Simulation summary

the reaction Ru(CH3NC(CH3)NCH2)(Me-amd)(CO)2* → Ru(Me-amd)(CO)2* + CH3NC(CH3)NCH2* on Al-terminated RuAl(100), Me-amd: N,N'-dimethylacetamidinate / rev-vdW-DF2 / r(Ru···N) of the scissile bond in the transition structure: 2.76 angstrom / magnitude of the TS imaginary frequency with the slab atoms held fixed: 86 cm⁻¹ / q_ads(TS), net Bader charge: -3.36 e / ZPE correction to Ea,fwd: -0.04 eV
the reaction Ru(Me-amd)(CO)* → Ru(CO)* + Me-amd* on Ru(10-15), Me-amd: N,N'-dimethylacetamidinate / rev-vdW-DF2 / r(Ru···N) of the scissile bond in the transition structure: 2.63 angstrom / magnitude of the TS imaginary frequency with the slab atoms held fixed: 175 cm⁻¹ / q_ads(TS), net Bader charge: -0.68 e / ZPE correction to Ea,fwd: -0.05 eV